Computed values

r2SCAN+rVV10 predicts that an O atom (bonded to C, and to 2 Mo of the surface; one of 2 alike) of intact adsorbed tricarbonyl(1,3-cyclohexadiene)ruthenium on bare Mo(110) (coverage 0.89 per nm²) has an interatomic distance between bonded O and C atoms of 1.34 angstrom, a shortest O(adsorbate)–Mo(surface) bond length of 2.16 angstrom, a longest O–Mo bond length to the surface of 2.27 angstrom and a vertical position with respect to the top non-H surface atom prior to adsorption of 1.8 angstrom.
ωB97M-V/SMD//B3LYP-D4 with no outer waters predicts that [Ce(H$_3$SiO$_4$)(H$_2$O)$_7$]2+ in water (dodecahedral, doublet, ligand bound by 1 O, protonated at O ×3; ligand, in any protonation state: silicate) has a HOMO energy level (E$_{HOMO}$) of -8.833 eV, an ε$_{LUMO}$ (orbital may be diffuse) of 0.217 eV, a solvation energy ΔE$_{solv}$ in implicit solvent of -920.2 kJ mol⁻¹ and a molecular dipole moment referenced to the center of mass of 14.75 D.
HISS gives hydrogen interstitial defect in a-In-Zn-O, In/Zn = 1/1 (162-atom supercell, sample 6, E$_F$ at the CBM, referenced to ½H$_2$) (remark: a learned potential made the glass; not checked against measurements; the trap may ionise in a larger cell) a lowest formation energy over all sites for a hydroxyl next to two trapped electrons at charge -1 of -0.11 eV.
PBE0-D3(BJ)//ωB97X-D3(BJ) predicts that the product complex of the gas-phase reaction Ru(EtCp)(dmpd) + Si(NH2)4 → Ru(NHSi(NH2)3)(EtCp) + Hdmpd (singlet; second reactant: a molecular model of an amino group; surface modeled: silicon nitride; Hdmpd: 2,4-dimethyl-1,3-pentadiene, dmpd: 2,4-dimethylpentadienyl) (remark: not checked against measurements) has a ΔH_298 with respect to the isolated reactants of 62.7 kJ mol⁻¹.